1. Ga vacancy containing 2 extra H near the interface of an amorphous Al2O3 film on amorphous InGa3Zn2O8, 2.2 Å into the a-InGa3Zn2O8 from interface 1: HISS (remark: one site in one model; a metastable level in HSE06; the glass itself may hold the carrier; the same calculation in HSE06 missed its lab check) transition level above valence band of amorphous InGa3Zn2O8 (0/-1) 0.98 eV